Relaxed structures from a DFT study of In on Sn's site in Zn2SnO4 (P4122)

They can include metastable forms and reference structures, such as a clean host or a free molecule. Learned potentials proposed many of the starting structures, and made any amorphous part.

A periodic cell (InO64Sn15Zn32, charge -1), relaxed in r2SCAN with forces of up to 0.21 eV/Å left:
112
Lattice="6.133 6.133 -8.6148 6.133 -6.133 -8.6148 -6.133 6.133 -8.6148" pbc="T T T"
Zn 4.762 6.137 -23.699
O 6.067 4.563 -23.63
O 4.553 3.212 -21.629
O 4.563 6.077 -21.594
O 7.708 3.206 -21.455
Zn 6.132 4.764 -21.539
O 2.932 4.563 -19.47
O 2.892 1.575 -19.377
O 6.188 1.568 -19.351
Sn 7.56 3.066 -19.385
O 6.196 4.574 -19.446
O 9.054 1.579 -19.305
O 2.931 7.707 -19.3
Zn 4.58 4.552 -18.299
O 7.702 0.067 -17.289
O 7.718 2.934 -17.32
O 1.511 2.955 -17.329
O 1.566 6.191 -17.282
O 1.575 9.046 -17.317
O 10.693 0.066 -17.176
Zn 0.03 1.379 -17.229
In 3.065 1.397 -17.233
Zn 6.102 1.38 -17.236
Sn 9.198 1.441 -17.234
O 4.566 6.19 -17.183
Sn 3.068 7.564 -17.23
O 4.635 0.004 -17.15
O 4.62 2.956 -17.137
Zn 1.551 4.553 -16.168
Zn 1.546 10.713 -16.168
Zn 7.679 4.568 -16.147
O 9.345 1.58 -15.163
O 3.201 7.707 -15.162
Zn 4.738 0.017 -15.092
O -0.056 1.568 -15.115
O 3.239 1.574 -15.089
O 6.09 1.572 -15.119
Sn -1.426 3.068 -15.077
Sn 4.694 3.059 -15.086
Zn -1.384 6.133 -15.078
Zn 4.75 6.126 -15.081
O -0.065 7.7 -15.131
Sn -1.44 9.201 -15.079
O 6.073 -1.57 -15.01
O 9.334 -1.574 -14.996
O -0.064 4.575 -15.018
O 3.198 4.563 -14.997
O 6.073 4.572 -15.009
Zn 1.585 1.565 -14.01
Zn 7.695 1.561 -14.005
Zn 1.557 7.693 -14.003
O 4.543 -2.933 -13.014
O 4.568 -0.067 -12.967
O -1.576 3.205 -13.008
O 4.567 3.224 -13.002
O -1.568 6.075 -12.982
O 4.558 6.082 -12.981
Sn 3.066 -1.434 -12.928
Zn 6.135 -1.371 -12.925
Sn 9.196 -1.433 -12.923
O 1.568 -0.057 -12.868
O 7.707 -0.05 -12.869
Sn 3.069 4.698 -12.931
Zn 0.001 4.763 -12.924
Zn 6.13 4.762 -12.922
O 1.57 6.077 -12.871
O 7.699 -2.909 -12.849
O 1.578 3.212 -12.835
O 7.722 3.2 -12.837
Zn 4.586 1.567 -11.864
Zn -1.556 1.559 -11.845
Zn -1.588 7.697 -11.84
Zn 4.57 7.693 -11.846
O 2.928 -1.579 -10.856
O -3.191 4.542 -10.858
O 2.931 4.559 -10.856
Sn 7.568 -3.075 -10.763
O 6.191 -1.562 -10.839
Zn 1.384 0 -10.773
Zn 7.514 -0.008 -10.769
Sn 1.441 3.066 -10.772
Sn 7.57 3.07 -10.769
O 0.066 4.563 -10.834
O 6.191 4.563 -10.838
Zn 1.37 6.138 -10.766
O 6.174 -4.562 -10.731
O 0.065 1.566 -10.717
O 2.936 1.579 -10.689
O 6.197 1.565 -10.718
Zn 4.584 -1.567 -9.701
Zn -1.548 4.582 -9.683
Zn 4.584 4.587 -9.694
O 1.569 0.059 -8.668
O 1.577 2.931 -8.702
O -4.636 6.137 -8.7
O 4.563 0.059 -8.567
Zn -0.002 1.373 -8.616
Sn 3.065 1.439 -8.619
Zn 6.135 1.373 -8.617
O 4.547 -3.201 -8.528
O -1.573 2.914 -8.535
O 4.555 2.929 -8.533
Zn 1.546 4.589 -7.541
O -0.065 1.566 -6.516
O 3.198 1.579 -6.549
Sn -1.44 3.068 -6.468
O 3.204 -1.579 -6.38
O -2.943 4.541 -6.378
Zn 1.548 1.566 -5.373
Sn 3.066 -1.435 -4.308
O 1.565 -0.066 -4.268
Zn 1.392 0.017 -2.142

A periodic cell (InO64Sn15Zn32, charge +1), relaxed in r2SCAN:
112
Lattice="6.133 6.133 -8.6148 6.133 -6.133 -8.6148 -6.133 6.133 -8.6148" pbc="T T T"
Zn 4.785 6.139 -23.722
O 4.559 3.214 -21.633
O 4.583 6.08 -21.628
Zn 6.142 4.76 -21.544
O 7.703 3.187 -21.438
Zn 4.574 7.674 -20.469
O 2.93 4.558 -19.49
O 6.197 4.578 -19.454
Sn 7.55 3.068 -19.384
O 2.887 1.612 -19.348
O 9.044 1.575 -19.29
O 2.931 7.693 -19.308
O 6.142 1.571 -19.247
Zn 4.59 4.625 -18.338
O 1.419 3.026 -17.359
O 7.641 0.103 -17.258
O 7.744 2.962 -17.308
O 1.557 6.181 -17.301
O 1.579 9.008 -17.329
O 10.755 0.102 -17.205
Sn 9.199 1.425 -17.231
Zn 6.217 1.586 -17.163
In 3.065 1.743 -17.231
O 4.573 6.18 -17.16
Sn 3.065 7.53 -17.231
O 4.711 3.026 -17.102
Zn 1.54 4.626 -16.125
Zn 1.594 10.513 -16.05
O 6.034 1.521 -15.153
O -0.012 1.57 -15.215
O 9.352 1.575 -15.171
O 3.2 7.693 -15.154
O 5.992 -1.506 -15.089
O 3.242 1.612 -15.114
Sn -1.419 3.067 -15.078
Zn 4.759 6.13 -15.064
Zn -1.375 6.151 -15.073
O -0.053 7.712 -15.132
Sn -1.437 9.205 -15.085
O 9.342 -1.563 -15.02
Zn 4.606 0.019 -15.048
Sn 4.721 3.09 -15.011
O -0.067 4.579 -15.007
O 3.2 4.558 -14.973
O 6.096 4.58 -14.979
O -0.047 10.702 -15.047
O 3.195 -1.641 -14.908
Zn 1.574 1.555 -13.994
Zn 7.692 1.552 -14.019
Zn 1.557 7.675 -13.992
O 4.579 -2.941 -12.978
Zn 6.13 -1.337 -12.972
O 4.548 -0.055 -12.961
O -1.573 3.186 -13.025
O 4.567 3.234 -12.953
O -1.577 6.067 -12.976
O 4.559 6.08 -12.956
O 7.695 -2.898 -12.894
Sn 3.074 -1.455 -12.868
Sn 9.209 -1.417 -12.948
O 1.575 -0.066 -12.871
O 7.704 -0.053 -12.891
O 7.684 3.192 -12.868
Sn 3.053 4.715 -12.9
Zn -0.012 4.76 -12.917
Zn 6.132 4.795 -12.875
O 1.57 3.213 -12.829
O 1.547 6.08 -12.834
Zn -1.578 7.689 -11.854
Zn 4.562 1.558 -11.832
Zn 4.572 7.684 -11.828
O 6.167 -1.553 -10.869
O -3.198 4.493 -10.938
Sn 7.541 -3.042 -10.836
O 2.915 -1.581 -10.823
Zn 1.372 0.017 -10.773
Zn 7.503 -0.002 -10.783
Sn 7.564 3.048 -10.791
Sn 1.432 3.072 -10.763
O 0.044 4.569 -10.8
O 2.92 4.571 -10.828
O 6.271 4.626 -10.758
O 6.23 -4.613 -10.695
O 0.051 1.578 -10.714
O 2.918 1.584 -10.681
O 6.186 1.566 -10.724
Zn 1.344 6.14 -10.741
Zn -1.597 4.379 -9.796
Zn 4.576 -1.518 -9.697
Zn 4.598 4.583 -9.697
Zn 6.046 -4.548 -8.684
O 1.564 0.077 -8.673
O 1.573 2.94 -8.694
O 4.567 0.077 -8.558
Zn -0.002 1.377 -8.611
Sn 3.066 1.447 -8.614
Zn 6.132 1.377 -8.62
O -3.844 5.829 -8.645
O -2.29 5.829 -8.584
O 4.521 -3.171 -8.539
O -1.581 2.874 -8.518
O 4.558 2.94 -8.539
Zn 1.554 -1.518 -7.534
Zn 1.531 4.584 -7.537
O -0.056 1.566 -6.508
O 3.212 1.583 -6.549
O 3.215 -1.583 -6.408
Sn -1.434 3.048 -6.441
Zn 1.568 1.559 -5.399
Sn 3.056 -1.455 -4.364
O 1.582 -0.056 -4.273
Zn 1.523 0.018 -2.187

A periodic cell (InO160Sn39Zn80, charge -1), relaxed in r2SCAN:
280
Lattice="6.133 12.266 -8.6148 6.133 12.266 8.6148 12.266 -6.133 -8.6148" pbc="T T T"
Zn 17.031 6.134 -15.078
O 18.337 7.698 -15.107
O 16.815 3.202 -13.001
O 16.829 6.071 -12.971
O 16.82 9.34 -13.002
Sn 15.331 4.699 -12.922
O 13.83 6.073 -12.869
Zn 18.401 10.889 -12.921
O 13.848 9.332 -12.843
O 19.972 9.344 -12.831
Zn 16.847 7.695 -11.852
O 15.189 4.557 -10.851
O 15.194 10.685 -10.855
Zn 13.644 -0.009 -10.763
Sn 13.699 3.063 -10.771
O 12.325 4.564 -10.823
Zn 13.642 6.131 -10.768
Sn 13.7 9.195 -10.773
Sn 19.833 9.201 -10.768
O 12.33 10.689 -10.836
O 18.458 10.702 -10.816
Zn 19.779 12.267 -10.768
O 12.325 1.565 -10.715
O 15.195 1.582 -10.685
O 12.326 7.694 -10.717
O 15.196 7.71 -10.686
O 18.457 7.7 -10.71
O 18.461 13.835 -10.715
O 21.331 13.848 -10.685
Zn 10.705 4.574 -9.697
Zn 16.837 4.58 -9.696
Zn 10.724 10.71 -9.676
Zn 16.835 10.715 -9.697
O 13.831 0.068 -8.664
O 13.844 2.93 -8.7
O 13.832 6.194 -8.668
O 7.709 9.039 -8.697
O 13.843 9.062 -8.701
O 7.622 12.26 -8.697
O 13.839 12.328 -8.674
O 19.97 12.33 -8.667
O 19.979 15.194 -8.699
Zn 12.294 -4.759 -8.606
O 10.702 0.057 -8.561
Zn 12.268 1.373 -8.614
Sn 15.334 1.433 -8.616
O 10.702 6.183 -8.56
O 16.831 6.195 -8.56
Zn 12.264 7.511 -8.613
Zn 18.399 7.511 -8.611
Sn 9.203 7.558 -8.615
Sn 15.332 7.57 -8.615
O 16.835 12.329 -8.563
Zn 12.235 13.648 -8.617
Zn 18.401 13.643 -8.615
Sn 15.33 13.701 -8.617
Sn 21.472 13.703 -8.616
O 10.689 2.927 -8.531
O 10.695 9.04 -8.529
O 16.82 9.065 -8.533
O 10.779 12.262 -8.526
O 16.825 15.195 -8.535
Zn 13.819 -1.575 -7.553
Zn 7.679 10.706 -7.551
Zn 7.687 4.568 -7.542
Zn 13.821 4.573 -7.543
Zn 13.808 10.718 -7.54
Zn 19.957 10.709 -7.538
Zn 19.957 16.84 -7.542
O 9.339 -4.555 -6.542
Sn 10.84 -3.065 -6.46
Zn 10.891 -0.001 -6.46
O 9.34 1.576 -6.546
O 12.207 1.568 -6.512
O 15.471 1.582 -6.545
Sn 10.833 3.067 -6.462
Zn 10.889 6.133 -6.459
Zn 17.024 6.136 -6.46
O 6.073 7.696 -6.513
O 9.343 7.699 -6.542
O 12.205 7.696 -6.51
O 15.471 7.712 -6.547
O 18.34 7.705 -6.513
Sn 4.701 9.199 -6.458
Sn 10.831 9.202 -6.46
Sn 16.964 9.205 -6.464
Zn 10.88 12.276 -6.47
Zn 17.021 12.269 -6.462
O 9.377 13.836 -6.456
O 12.226 13.835 -6.497
O 15.48 13.843 -6.545
O 18.343 13.836 -6.516
O 21.607 13.845 -6.546
Sn 10.828 15.322 -6.468
Sn 16.966 15.333 -6.465
Zn 17.02 18.397 -6.461
O 9.337 -1.578 -6.378
O 12.205 -1.558 -6.397
O 9.336 4.551 -6.379
O 12.207 4.566 -6.407
O 15.468 4.556 -6.38
O 6.07 10.692 -6.391
O 9.324 10.666 -6.37
O 12.214 10.687 -6.384
O 15.466 10.69 -6.379
O 18.337 10.705 -6.412
O 12.209 16.837 -6.39
O 15.47 16.819 -6.379
O 18.34 16.834 -6.409
O 21.6 16.817 -6.375
Zn 7.691 1.553 -5.388
Zn 13.829 1.553 -5.389
Zn 7.696 7.688 -5.391
Zn 13.826 7.691 -5.388
Zn 7.715 13.822 -5.392
Zn 13.83 13.818 -5.388
Zn 19.961 13.82 -5.389
Zn 19.962 19.953 -5.392
O 10.7 -0.058 -4.357
O 4.559 3.21 -4.395
O 10.69 3.207 -4.392
O 16.818 3.206 -4.396
O 4.566 6.076 -4.364
O 10.698 6.069 -4.358
O 16.826 6.076 -4.369
O 10.683 9.33 -4.387
O 16.814 9.339 -4.398
O 16.834 12.207 -4.364
O 10.701 15.491 -4.378
O 16.825 15.473 -4.393
O 10.696 18.347 -4.357
O 16.832 18.337 -4.36
Zn 6.132 -1.376 -4.308
Sn 9.2 -1.434 -4.309
O 7.701 -0.062 -4.256
Sn 9.195 4.697 -4.308
Sn 15.332 4.7 -4.309
Zn 6.129 4.755 -4.305
Zn 12.265 4.756 -4.307
O 7.699 6.073 -4.256
O 13.83 6.073 -4.255
Sn 9.197 10.832 -4.308
Sn 15.334 10.832 -4.307
Zn 6.133 10.889 -4.305
Zn 12.267 10.89 -4.307
Zn 18.404 10.887 -4.305
O 10.705 12.192 -4.341
O 19.969 12.214 -4.255
Sn 9.2 16.965 -4.31
Zn 12.261 17.021 -4.307
Sn 15.33 16.963 -4.309
Zn 18.398 17.022 -4.308
O 13.833 18.338 -4.251
O 13.833 -0.055 -4.247
O 7.713 3.201 -4.228
O 13.844 3.205 -4.225
O 7.71 9.33 -4.22
O 13.847 9.333 -4.22
O 19.963 9.357 -4.229
O 7.695 12.203 -4.241
O 13.839 12.206 -4.245
O 13.853 15.466 -4.219
O 19.975 15.471 -4.225
Zn 4.548 1.558 -3.22
Zn 10.71 1.561 -3.233
Zn 4.576 7.688 -3.23
Zn 10.709 7.691 -3.234
Zn 16.845 7.694 -3.236
Zn 10.711 13.831 -3.247
Zn 16.846 13.825 -3.237
Zn 10.715 19.964 -3.235
Zn 16.842 19.96 -3.234
O 2.89 1.572 -2.15
Sn 7.559 3.062 -2.156
Sn 13.703 3.068 -2.155
O 2.931 4.567 -2.234
O 6.194 4.571 -2.214
O 9.06 4.553 -2.24
O 12.327 4.568 -2.207
O 15.196 4.557 -2.237
Zn 7.507 6.129 -2.152
Zn 13.647 6.134 -2.153
Sn 7.565 9.197 -2.154
Sn 13.702 9.196 -2.153
O 6.191 10.698 -2.203
O 9.059 10.683 -2.233
O 12.329 10.696 -2.202
O 15.196 10.685 -2.234
O 18.456 10.704 -2.222
Zn 7.511 12.266 -2.154
Zn 13.644 12.264 -2.154
Sn 13.7 15.329 -2.154
O 9.058 16.828 -2.234
O 12.33 16.833 -2.202
O 15.195 16.818 -2.237
Zn 13.644 18.4 -2.155
Sn 13.705 21.468 -2.152
Zn 7.499 -0.003 -2.148
O 6.192 1.563 -2.118
O 9.064 1.58 -2.075
O 6.192 7.698 -2.097
O 9.06 7.706 -2.069
O 12.324 7.697 -2.1
O 15.191 7.707 -2.071
O 18.439 7.702 -2.113
Sn 19.837 9.19 -2.138
O 9.063 13.847 -2.068
O 12.325 13.831 -2.099
O 15.199 13.843 -2.07
O 12.328 19.965 -2.1
O 15.196 19.966 -2.072
Zn 4.58 4.556 -1.057
Zn 10.703 4.577 -1.084
Zn 16.857 4.587 -1.078
Zn 10.705 10.711 -1.083
Zn 16.854 10.7 -1.078
Zn 10.705 16.845 -1.084
O 7.726 2.932 -0.09
O 1.501 2.958 -0.089
O 7.7 6.19 -0.051
O 13.831 6.193 -0.052
O 7.71 9.057 -0.083
O 13.841 9.056 -0.082
O 7.699 12.325 -0.053
O 13.833 12.324 -0.054
O 7.71 15.196 -0.083
O 13.847 15.188 -0.084
O 13.835 18.45 -0.053
In 3.066 1.398 0.005
Zn 6.133 7.506 0.003
Zn 12.267 7.508 0
Sn 9.2 7.562 0
Sn 15.338 7.566 0
Zn 12.266 13.641 -0.001
Sn 9.199 13.701 0.002
Sn 15.336 13.695 -0.003
Zn 12.271 19.775 0.001
O 4.629 2.958 0.098
O 4.57 6.2 0.053
O 10.7 6.19 0.053
O 16.826 6.191 0.063
O 4.553 9.066 0.082
O 10.687 9.06 0.083
O 16.807 9.066 0.091
O 10.698 12.325 0.055
O 10.687 15.197 0.085
O 10.703 18.46 0.052
O 10.691 21.331 0.085
Zn 7.676 4.565 1.076
Zn 7.689 10.706 1.075
Zn 13.823 10.703 1.072
O 6.072 7.699 2.101
O 9.341 7.707 2.069
O 12.206 7.697 2.099
O 9.334 13.846 2.071
O 12.207 13.832 2.096
O 3.201 4.566 2.24
Zn 4.752 6.124 2.152
Sn 4.699 9.2 2.151
Sn 10.833 9.2 2.153
O 6.071 10.699 2.204
O 9.336 10.683 2.235
O 12.208 10.698 2.204
Zn 10.886 12.266 2.157
Sn 10.83 15.333 2.156
O 9.337 16.826 2.238
O 12.207 16.831 2.205
Zn 10.888 18.397 2.154
Zn 7.692 7.686 3.227
Zn 7.688 13.832 3.251
O 10.69 9.333 4.219
O 10.702 12.203 4.245
Sn 9.2 10.832 4.31
Zn 6.132 10.892 4.31
O 7.693 12.195 4.347
Sn 9.198 16.964 4.315
O 7.716 9.329 4.389
O 6.189 10.689 6.387
O 9.077 10.668 6.374
Zn 7.523 12.279 6.476

A periodic cell (InO160Sn39Zn80, charge +1), relaxed in r2SCAN:
280
Lattice="6.133 12.266 -8.6148 6.133 12.266 8.6148 12.266 -6.133 -8.6148" pbc="T T T"
O 18.375 7.718 -15.194
Zn 17.046 6.146 -15.092
O 16.832 3.219 -13.016
O 16.849 6.084 -12.996
O 16.81 9.339 -12.992
Sn 15.339 4.712 -12.934
O 13.839 6.081 -12.871
Zn 18.386 10.902 -12.905
O 13.832 9.345 -12.832
O 19.969 9.337 -12.837
Zn 16.839 7.686 -11.84
O 15.198 4.565 -10.864
Zn 13.646 0.012 -10.772
Sn 13.706 3.073 -10.779
O 12.33 4.57 -10.833
Zn 13.643 6.135 -10.771
Sn 13.7 9.197 -10.764
Sn 19.826 9.2 -10.765
O 12.311 10.699 -10.801
O 15.174 10.701 -10.837
O 18.453 10.702 -10.818
Zn 19.774 12.269 -10.763
O 12.329 1.574 -10.722
O 15.2 1.587 -10.687
O 12.32 7.705 -10.714
O 15.192 7.713 -10.682
O 18.454 7.699 -10.714
O 18.458 13.836 -10.712
O 21.328 13.845 -10.687
Zn 10.667 10.505 -9.804
Zn 10.714 4.559 -9.704
Zn 16.833 4.585 -9.695
Zn 16.835 10.703 -9.697
Zn 12.17 -4.531 -8.666
O 13.689 -3.107 -8.731
O 13.831 0.084 -8.673
O 13.844 2.945 -8.705
O 13.835 6.195 -8.669
O 7.717 9.002 -8.707
O 13.84 9.072 -8.692
O 19.969 12.328 -8.668
O 19.981 15.192 -8.697
O 10.705 0.065 -8.559
Zn 12.262 1.397 -8.618
Sn 15.332 1.46 -8.613
O 10.712 6.16 -8.554
O 16.829 6.197 -8.56
Sn 9.205 7.514 -8.614
Zn 12.27 7.496 -8.609
Zn 18.396 7.511 -8.613
Sn 15.331 7.572 -8.612
O 8.423 11.951 -8.641
O 9.977 11.95 -8.582
O 16.825 12.318 -8.565
O 13.773 12.379 -8.648
Zn 18.405 13.639 -8.614
Sn 15.351 13.702 -8.629
Sn 21.471 13.703 -8.62
O 10.689 2.925 -8.532
O 10.689 9.001 -8.519
O 16.818 9.064 -8.532
Zn 12.366 13.863 -8.548
O 16.834 15.191 -8.536
Zn 13.791 -1.49 -7.506
Zn 7.687 4.555 -7.542
Zn 13.829 4.582 -7.532
Zn 13.797 10.729 -7.537
Zn 19.952 10.706 -7.545
Zn 19.959 16.831 -7.539
Zn 7.732 10.506 -7.421
O 15.463 13.849 -6.558
O 21.609 13.849 -6.551
O 9.351 -4.557 -6.539
Zn 10.873 0.011 -6.454
O 9.34 1.576 -6.545
O 12.206 1.567 -6.513
O 15.472 1.59 -6.539
Sn 10.835 3.069 -6.462
Zn 10.894 6.126 -6.454
Zn 17.025 6.135 -6.461
O 6.081 7.711 -6.517
O 9.338 7.694 -6.541
O 12.216 7.697 -6.507
O 15.474 7.709 -6.542
O 18.336 7.704 -6.516
Sn 4.698 9.202 -6.469
Sn 16.96 9.202 -6.462
O 12.133 10.755 -6.463
Zn 17.011 12.268 -6.465
O 12.172 13.79 -6.535
O 18.336 13.828 -6.517
O 9.378 13.866 -6.499
Sn 16.971 15.335 -6.466
Zn 17.026 18.397 -6.463
Sn 10.82 -3.055 -6.438
O 9.324 -1.573 -6.361
O 12.187 -1.554 -6.38
O 9.335 4.548 -6.379
O 12.213 4.565 -6.4
O 15.476 4.561 -6.369
Sn 10.837 9.18 -6.44
O 6.087 10.703 -6.428
O 15.453 10.688 -6.384
O 18.329 10.706 -6.417
Zn 10.757 12.283 -6.41
Sn 10.851 15.354 -6.405
O 12.225 16.844 -6.371
O 15.478 16.824 -6.378
O 18.346 16.832 -6.411
O 21.622 16.838 -6.392
O 9.336 10.628 -6.288
Zn 7.694 1.55 -5.394
Zn 13.823 1.566 -5.382
Zn 7.695 7.68 -5.378
Zn 13.834 7.685 -5.384
Zn 7.705 13.816 -5.378
Zn 13.828 13.812 -5.393
Zn 19.96 13.828 -5.395
Zn 19.959 19.961 -5.383
O 10.684 -0.055 -4.35
O 4.554 3.207 -4.393
O 10.69 3.202 -4.391
O 16.837 3.22 -4.378
O 4.57 6.082 -4.367
O 10.704 6.068 -4.359
O 10.717 9.326 -4.364
O 16.818 9.335 -4.389
O 16.817 12.214 -4.373
O 10.691 15.485 -4.353
O 16.824 15.469 -4.398
O 10.69 18.344 -4.36
O 16.837 18.334 -4.367
Zn 6.124 -1.375 -4.311
Sn 9.181 -1.421 -4.293
O 13.823 -0.052 -4.251
Sn 9.204 4.695 -4.313
Sn 15.338 4.703 -4.301
Zn 6.134 4.763 -4.319
Zn 12.272 4.754 -4.304
O 7.704 6.068 -4.254
O 16.845 6.074 -4.349
O 19.965 9.355 -4.259
Sn 15.326 10.832 -4.313
Zn 6.139 10.887 -4.303
Zn 12.26 10.896 -4.317
Zn 18.394 10.914 -4.333
O 10.689 12.203 -4.328
O 13.82 12.202 -4.266
O 19.969 12.216 -4.257
Sn 9.187 16.974 -4.298
Zn 12.264 17.042 -4.281
Sn 15.336 16.959 -4.309
Zn 18.405 17.022 -4.314
O 13.841 18.34 -4.25
O 7.677 -0.047 -4.229
O 7.707 3.196 -4.228
O 13.852 3.209 -4.217
O 13.841 6.076 -4.246
O 7.708 9.325 -4.205
O 13.833 9.343 -4.233
Sn 9.21 10.806 -4.245
O 7.708 12.194 -4.249
O 13.842 15.46 -4.233
O 19.988 15.477 -4.236
Zn 4.562 1.556 -3.24
Zn 10.713 1.565 -3.231
Zn 4.578 7.703 -3.241
Zn 10.711 7.673 -3.217
Zn 16.846 7.687 -3.23
Zn 10.701 13.825 -3.204
Zn 16.845 13.829 -3.238
Zn 16.844 19.948 -3.245
Zn 10.704 19.963 -3.237
Sn 7.57 3.069 -2.17
O 2.931 4.559 -2.243
O 6.205 4.574 -2.227
O 9.065 4.551 -2.246
O 12.333 4.569 -2.206
O 15.213 4.559 -2.227
Zn 7.522 6.138 -2.157
Zn 13.655 6.131 -2.155
Sn 13.693 9.201 -2.159
Sn 19.812 9.224 -2.207
O 6.188 10.7 -2.204
O 9.054 10.676 -2.197
O 12.324 10.701 -2.206
O 15.184 10.693 -2.246
O 18.437 10.715 -2.243
Zn 13.64 12.263 -2.155
Sn 13.702 15.326 -2.16
O 9.052 16.824 -2.232
O 12.329 16.831 -2.203
O 15.196 16.811 -2.243
Zn 13.645 18.393 -2.155
Sn 13.7 21.448 -2.17
Zn 7.481 0.008 -2.129
O 2.888 1.604 -2.115
O 9.046 1.572 -2.076
Sn 13.704 3.069 -2.149
O 6.183 7.691 -2.096
O 9.057 7.706 -2.068
O 12.335 7.689 -2.097
O 15.206 7.721 -2.064
O 18.492 7.66 -2.073
Sn 7.551 9.191 -2.138
Zn 7.502 12.266 -2.146
O 9.051 13.842 -2.068
O 12.328 13.829 -2.098
O 15.196 13.837 -2.075
O 12.321 19.965 -2.107
O 15.202 19.963 -2.072
O 6.15 1.578 -2.024
Zn 4.601 4.641 -1.105
Zn 10.709 4.575 -1.085
Zn 16.868 4.601 -1.074
Zn 10.722 10.705 -1.061
Zn 16.829 10.742 -1.097
Zn 10.704 16.844 -1.081
O 7.761 2.975 -0.088
O 7.695 6.198 -0.055
O 13.848 6.182 -0.054
O 7.706 9.052 -0.075
O 13.835 9.057 -0.087
O 7.696 12.329 -0.051
O 13.836 12.321 -0.055
O 7.707 15.192 -0.082
O 13.843 15.184 -0.088
O 13.827 18.429 -0.061
In 3.068 1.731 0
O 16.896 6.251 0.038
Zn 6.131 7.517 0.006
Zn 12.27 7.497 -0.007
Sn 9.203 7.562 0
Sn 15.319 7.571 0.009
Zn 12.269 13.642 -0.001
Sn 9.198 13.7 0
Sn 15.333 13.698 -0.003
Zn 12.272 19.765 -0.004
O 4.712 3.025 0.121
O 4.561 6.211 0.064
O 10.702 6.186 0.051
O 10.697 9.05 0.075
O 4.558 9.076 0.089
O 16.771 9.113 0.094
O 10.702 12.329 0.052
O 10.686 15.196 0.079
O 10.704 18.462 0.051
O 10.695 21.34 0.076
Zn 7.7 4.611 1.097
Zn 7.68 10.704 1.064
Zn 13.823 10.704 1.069
O 6.071 7.7 2.102
O 9.347 7.705 2.067
O 12.221 7.691 2.092
Sn 10.85 9.19 2.139
Zn 10.897 12.269 2.148
O 9.345 13.843 2.069
O 12.208 13.836 2.098
Sn 10.833 15.336 2.148
Zn 10.894 18.405 2.148
O 3.197 4.554 2.243
Zn 4.754 6.141 2.16
Sn 4.707 9.208 2.16
O 6.078 10.708 2.211
O 9.347 10.677 2.2
O 12.21 10.7 2.204
O 9.339 16.825 2.23
O 12.206 16.835 2.206
Zn 7.696 7.681 3.219
Zn 7.696 13.824 3.21
O 10.693 9.329 4.205
Sn 9.189 10.809 4.247
Zn 6.138 10.897 4.325
O 7.709 12.205 4.334
O 10.689 12.197 4.25
Sn 9.203 16.977 4.295
O 7.684 9.329 4.369
O 9.066 10.631 6.291
Zn 7.644 12.286 6.415
O 6.269 10.758 6.47

A periodic cell (InO64Sn15Zn32, charge +1), relaxed in HSE06:
112
Lattice="6.133 6.133 -8.6148 6.133 -6.133 -8.6148 -6.133 6.133 -8.6148" pbc="T T T"
Zn 4.783 6.142 -23.721
O 4.554 3.211 -21.646
O 4.577 6.066 -21.622
Zn 6.142 4.751 -21.546
O 7.713 3.186 -21.426
Zn 4.578 7.673 -20.473
O 2.938 4.55 -19.499
O 6.215 4.57 -19.45
Sn 7.564 3.065 -19.382
O 2.891 1.614 -19.342
O 6.159 1.582 -19.253
O 9.05 1.583 -19.279
O 2.934 7.704 -19.298
Zn 4.602 4.622 -18.333
O 1.435 3.02 -17.368
O 7.649 0.122 -17.254
O 7.749 2.969 -17.316
O 1.564 6.194 -17.295
O 1.585 9.009 -17.34
O 10.747 0.122 -17.208
Sn 9.198 1.437 -17.231
Zn 6.228 1.612 -17.158
In 3.065 1.733 -17.23
O 4.566 6.194 -17.167
Sn 3.065 7.538 -17.231
O 4.695 3.02 -17.094
Zn 1.527 4.623 -16.129
Zn 1.6 10.505 -16.044
O -0.03 1.582 -15.208
O 9.346 1.583 -15.182
O 3.196 7.704 -15.164
O 5.984 -1.516 -15.082
O 6.019 1.531 -15.15
O 3.238 1.614 -15.119
Sn -1.434 3.066 -15.079
Zn 4.747 6.131 -15.064
Zn -1.382 6.151 -15.074
O -0.067 7.721 -15.128
Sn -1.446 9.207 -15.089
O -0.058 10.693 -15.052
O 9.34 -1.567 -15.008
Zn 4.604 0.021 -15.024
Sn 4.702 3.09 -15.013
O -0.085 4.571 -15.012
O 3.192 4.55 -14.963
O 6.075 4.572 -14.986
O 3.197 -1.645 -14.897
Zn 7.684 1.544 -14.015
Zn 1.569 1.555 -13.989
Zn 1.552 7.673 -13.989
O 4.572 -2.945 -12.987
Zn 6.132 -1.352 -12.964
O -1.583 3.186 -13.035
O 4.556 3.229 -12.967
O -1.586 6.051 -12.973
O 4.551 6.063 -12.953
O 7.706 -2.904 -12.88
Sn 3.077 -1.465 -12.869
Sn 9.211 -1.429 -12.947
O 1.583 -0.082 -12.874
O 4.545 -0.071 -12.949
O 7.711 -0.07 -12.895
O 7.691 3.188 -12.86
Sn 3.052 4.704 -12.901
Zn -0.012 4.751 -12.916
Zn 6.13 4.781 -12.883
O 1.576 3.212 -12.816
O 1.553 6.066 -12.839
Zn -1.572 7.688 -11.858
Zn 4.566 1.559 -11.831
Zn 4.579 7.677 -11.832
O 6.187 -1.561 -10.861
O -3.199 4.489 -10.95
Sn 7.56 -3.043 -10.834
O 2.92 -1.589 -10.836
Zn 1.379 0.018 -10.773
Zn 7.516 -0.002 -10.783
Sn 1.442 3.073 -10.758
Sn 7.573 3.051 -10.793
O 0.055 4.56 -10.795
O 2.922 4.565 -10.84
O 6.278 4.617 -10.765
O 6.244 -4.602 -10.698
O 0.064 1.587 -10.719
O 2.921 1.592 -10.672
O 6.203 1.573 -10.73
Zn 1.347 6.142 -10.741
Zn -1.602 4.372 -9.803
Zn 4.582 -1.51 -9.701
Zn 4.604 4.595 -9.698
Zn 6.035 -4.521 -8.689
O 1.571 0.094 -8.666
O 1.581 2.947 -8.702
O 4.559 0.095 -8.566
Zn -0.002 1.39 -8.61
Zn 6.133 1.39 -8.623
Sn 3.065 1.462 -8.616
O -3.818 5.823 -8.64
O -2.316 5.824 -8.591
O 4.514 -3.164 -8.531
O -1.588 2.876 -8.507
O 4.549 2.947 -8.53
Zn 1.548 -1.509 -7.53
Zn 1.526 4.595 -7.534
O 3.209 1.592 -6.561
O -0.073 1.572 -6.503
O 3.21 -1.589 -6.396
Sn -1.442 3.051 -6.44
Zn 1.564 1.559 -5.402
Sn 3.053 -1.465 -4.363
O 1.585 -0.071 -4.284
Zn 1.526 0.021 -2.21
